Ta6MoRh (space group Cmmm) was studied in DFT (LDA), where its atomic volume equals 16.3 Å³/atom.